Simulation summary

formula  method  remark  distance of closest approach between Cu atoms [Å]
the Σ33 (225)[1-10] symmetric tilt grain boundary in fcc Cu  DFT-r2SCAN  may depend on the cell's size  2.36